low-density a-InGaZnO4 model with ρ = 5.53 g·cm⁻³, O atom (bonded to 2 Ga and 1 Zn; 3.26 Å from the defect) at an O vacancy (charge +2; the missing O was bonded to 1 In, 2 Ga and 1 Zn; nearest metals In at 2.4 Å, Ga at 2.5 Å, Zn at 2.5 Å, Ga at 2.7 Å and Ga at 3.3 Å) | DFT (r2SCAN) (remark: such values missed their lab check; a learned potential made the glass) | ¹⁷O QCC (C_Q): 5.50 MHz | quadrupolar asymmetry: 0.34
amorphous multicomponent oxide with In, Ga and Zn cations in a mole ratio of 1:3:2, O atom (bonded to 1 In, 2 Ga and 1 Zn at 1.89 to 2.30 Å), defect-free, melt-quenched sample 7 | LAK on r2SCAN geometries (remark: such values missed their lab check; a learned potential made the glass; the sign means little, as η is near 1) | ¹⁷O QCC (C_Q): -1.62 MHz